Simulation summary

Crystal, Symmetry, Case, Theory, Remark, Result
t-PbTiO3(001) (space group P4mm) between Rh-terminated RhAl(001) electrodes in short circuit, -, "16 cation planes thick, ending in TiO2 below and PbO above, CsCl-type RhAl strained to fit the film, abrupt single-domain model", PBEsol on r2SCAN+rVV10 geometries, not checked against measurements; the electrode is strained by up to 7.8%, energy difference between the polarities (polarized up minus down) -0.57 J/m²
bare RuAl(110), -, "surface Ru atom (bonded to H, 6 Al and 4 Ru, and to Al of the adsorbate; 0.1 Å above the adsorbate-free surface's top heavy atom) beside intact adsorbed AlHMe2, coverage 1.00 per nm²", RPBE ΔSCF on r2SCAN+rVV10 geometries, "its lab check passed, but had no case like this; partly dissociated, with a bond stretched by over 18%; at best metastable, as a reacted form is lower", core-level Ru 3d5/2 binding-energy shift (relative to the substrate's own line) 0.27 eV
H2Se on hydroxylated monoclinic HfO2(-111) with 2.3 terminal and 2.3 bridging OH per nm², -, "coverage 0.76 per nm², reacted: split into SeH (on Hf) and H (on O), 1 Se-H bond opened", ωB97M-V//r2SCAN+rVV10, not checked against measurements; other products may be lower, reactive adsorption energy from the gas (negative if exothermic) -1.15 eV
bare α-Al2O3 (0001) substrate, -, "Cl atom (in Cl4Mo; bonded to Mo, and to Al of the surface; Cl-Mo 2.63 Å, Cl-surface Al 2.23 Å) of the adsorbed product of the step MoCl5 → MoCl4* + Cl*, surface coverage 0.73 nm⁻²", r2SCAN ΔSCF on r2SCAN+rVV10 geometries, "its lab check passed, but had no case like this; the product may have lower forms", "core-level Cl 2p3/2 binding energy (from the vacuum level of the adsorbate-free surface, calibrated to one measured line) 204.29 eV"
polar orthorhombic ZrO2 (space group Pca2_1) with 6.25% of the cations replaced by Gd and 6.25% by Ta, -, "zero stress, one Zr28Gd2Ta2O64 special quasirandom structure (SQS)", r2SCAN+rVV10, -, effective coordination number of Gd 6.8; mean bond length of Gd 2.292 Å; effective coordination number of Zr 6.7; mean bond length of Zr 2.147 Å; effective coordination number of Ta 6.5; mean bond length of Ta 2.044 Å
F⁻-induced Si–Si bond scission in the silicon model cluster SiH2(OH)–SiH2SiH3 in water, -, "3 additional explicit water molecules, 1 M etchant, associative mechanism", LC-ωPBE-D3(BJ)/SMD//B3LYP-D4, this method missed its lab check; the change with temperature is unreliable, "log10 of the Eyring rate per bond in s⁻¹ (80 °C, 1 mol/L of etchant) 0.7"
"near-interfacial V_O defect with one N atom added, a-HfO2 on a-In3GaZn2O8", -, distance from interface 1 into the amorphous In3GaZn2O8: 6.4 Å, HSE06, one site in one model; one charge is only metastable; the glass itself may hold the carrier; includes a wider rearrangement of the stack; this method missed its lab check, transition level above valence band of amorphous In3GaZn2O8 (+2/+1) 2.42 eV
gaseous cyclo[C(CCH2)CHCHCHCH], -, at 10 Pa with 100 Pa N2 as the bath gas, unimolecular rate theory on r2SCAN-D4//PBE0-D3(BJ), the same calculation in ωB97M-V missed its lab check on main-group rates; faster routes may be missing, log10 of an upper bound on the total one-step unimolecular decomposition rate in s⁻¹ (100 °C) -30.1; log10 of an upper bound on the total one-step unimolecular decomposition rate in s⁻¹ (200 °C) -20.1; log10 of an upper bound on the total one-step unimolecular decomposition rate in s⁻¹ (300 °C) -13.6; log10 of an upper bound on the total one-step unimolecular decomposition rate in s⁻¹ (400 °C) -9.0; temperature at which an upper bound on the total one-step unimolecular decomposition rate reaches 0.01 s⁻¹ 640 °C
Ag, Fm-3m, "Cu-In pair (Cu on Ag's site and In on Ag's site), 108-site supercell", PBEsol on rescaled r2SCAN geometries, "not checked against measurements; only an order of magnitude, with no vibrational entropy", "log10 of the equilibrium pairing constant (the pairs' concentration over the product of the lone atoms', all per host atom, in dilute solution at 100 °C) 1.7; log10 of the equilibrium pairing constant (the pairs' concentration over the product of the lone atoms', all per host atom, in dilute solution at 400 °C) 1.6"
alpha-quartz silicon dioxide, -, "C_O–P_Si center, charge 0, spin 1/2, about C1 symmetry, nucleus: C with 1 P at 1.64 Å and 1 Si at 1.77 Å, part of the defect and with the most spin", HSE06, -, isotropic ¹³C hyperfine coupling a 58.1 MHz; axial ¹³C hyperfine coupling b (A∥ = a + 2b) 65.7 MHz; net spin on the atom (in its Voronoi cell) 0.786 electrons; net s spin on the atom (in its PAW sphere) 0.021 electrons; net p spin on the atom (in its PAW sphere) 0.366 electrons
second activated complex formed as HCl splits the tungsten–oxygen bond of WO2(OH)-OWO2OH (a cluster mimicking WO3) in aqueous solution, -, "3 further explicit waters, etchant at 1 mol/L, its parts already together, a path on which the metal first binds the new group; at this point: H transfer", ωB97M-V/SMD//B3LYP-D4, -, W-O Wiberg bond order (bond to the leaving group) 0.30; intrinsic atomic orbital charge on the central W 1.96 e; intrinsic atomic orbital charge on the leaving O -0.85 e
diamond-cubic Si Σ3 (77-5)/(-1 -1 11)[1-10] ATGB, -, -, r2SCAN, not checked against measurements; a lower structure may exist; may not be converged; may depend on the cell's size, work of separation 2.46 J/m²
OH-terminated amorphous TiO2 (4.1 OH nm⁻²), -, "reaction O-H* + HfCl4 → O-HfCl3* + HCl at a full inhibitor layer of butanethiol (bound by BuSH + OH* → C4H9S* + H2O; 2.7 per nm²), 1.46 nm² supercell", r2SCAN+rVV10, not checked against measurements; one patch of a glass that a learned potential made, reaction energy (from the separated reactants to the adsorbed products) -1.02 eV; reaction energy (from the separated reactants to the separated products) -0.47 eV
reaction Ni(CH3C(CH2)CH3)(tmeda)Cl* → Ni(tmeda)Cl* + CH3C(CH2)CH3* on Al/Ni-terminated NiAl(110), -, tmeda: tetramethylethylenediamine, rev-vdW-DF2, this method missed its lab check; further bonds break past the saddle, activation barrier from the adsorbed reactant 0.63 eV
the reaction Zn(C2H5)Cl* → ZnCl* + C2H5* on Mo(110), -, -, harmonic transition-state theory on optB88-vdW//rev-vdW-DF2, "the same calculation in rev-vdW-DF2 missed its lab check on barriers; only an estimate, as no saddle converged; a reactant or product has no intact minimum", "log10 of the backward rate constant in s⁻¹ (300 °C, per site at unit coverages) -7.2"
SiOH adsorbed on Si-terminated Mo5Si3(110), -, -, optB88-vdW//rev-vdW-DF2, the same calculation in rev-vdW-DF2 missed its lab check, "formation energy (against H2O(g), SiH4(g) and H2(g)) -1.34 eV"
amorphous oxide of In and Ga in the atomic ratio 2:1, -, "In atom (bonded to 6 O; 3.52 Å from the defect) at interstitial H (charge -1; as H on metal; nearest metals In at 1.8 Å, In at 2.2 Å, Ga at 2.3 Å, In at 2.6 Å and Ga at 3.5 Å)", HSE06 on r2SCAN geometries, "such values missed their lab check, which had only other elements; a learned potential made the glass; usually not the lowest form at this charge", quadrupole coupling C_Q of ¹¹⁵In 136 MHz
"reaction in which HF2⁻, accompanied by NH4⁺, splits the Si–N bond of the silicon nitride model fragment SiF3-NHSiH3 in an aqueous medium", -, "explicit solvation by 3 extra waters, 1 molar etchant in preassociated form, associative channel", ωB97M-V/SMD//B3LYP-D4, "this method missed its lab check; no saddle was found, so a constrained structure stands in for it", "Gibbs energy of the fourth transition state relative to the separated reactants (Si-N breaks, 25 °C) -51.8 kJ/mol"
"fluorinated rutile SnO2(110), with 4.7 terminal F and 4.7 bridging F per nm²", -, "band of the Sn-F stretch of F bonded to Sn (6 modes per cell), cell area 1.3 nm²", rev-vdW-DF2, -, mean length of the stretching bonds 1.922 Å
gas-phase dissociative ionization e⁻ + c-C3F6 → C3F5 (SMILES F[C]1C(F)(F)C1(F)F) + F⁺ + 2 e⁻, -, parent molecule: hexafluorocyclopropane, CCSD(T)//ωB97X-D3(BJ), -, thermochemical threshold energy at 0 K 22.32 eV
aqueous cleavage of the Si-As bond of Si(OH)3-AsH2 (a cluster model of arsenic-doped silicon) by F⁻, -, "3 additional explicit water molecules, 1 M etchant, associative mechanism", ωB97M-V/SMD//B3LYP-D4, "this method missed its lab check; in ωB97M-V/SMD it lies below a neighboring minimum, so is no barrier from that side", "Gibbs energy of the second transition state relative to the separated reactants (Si-As breaks, 25 °C) 24.6 kJ/mol"
the gas-phase reaction [Y(SH)3]2 → 2 Y(SH)3, -, -, a collision-limit estimate on r2SCAN-D4//PBE0-D3(BJ), not checked against measurements, log10 of an upper bound on the high-pressure rate constant in s⁻¹ (200 °C) -8.5; log10 of an upper bound on the high-pressure rate constant in s⁻¹ (300 °C) -3.5; log10 of an upper bound on the high-pressure rate constant in s⁻¹ (400 °C) 0.0
an isolated pair of neutral Y and Ru atoms, -, lowest electronic state found, scalar-relativistic r2SCAN, -, energy of the next electron configuration found above the lowest (0.3 Å apart) 0.61 eV; energy of the next electron configuration found above the lowest (0.4 Å apart) 0.77 eV; energy of the next electron configuration found above the lowest (0.45 Å apart) 0.33 eV; energy of the next electron configuration found above the lowest (0.5 Å apart) 0.62 eV; energy of the next electron configuration found above the lowest (0.6 Å apart) 0.73 eV; energy of the next electron configuration found above the lowest (0.7 Å apart) 0.63 eV
amorphous oxide with a metal composition of In:Ga:Zn = 1:3:2, -, "Zn atom (bonded to 4 O at 1.90 to 2.02 Å), quenched, defect-free, sample ID 7", HSE06 on r2SCAN geometries, such values missed their lab check; a learned potential made the glass, quadrupole coupling C_Q of ⁶⁷Zn -17.6 MHz